Calculated properties

- half-Heusler TaPtGa, gap: G0W0, wavelength: 365, period: 100, width: 30, height: 150: r²SCAN with the gap of G0W0@r²SCAN, with independent particles Re(ñ) of the film at 365 nm 2.84, extinction coefficient k of the film at 365 nm 4.16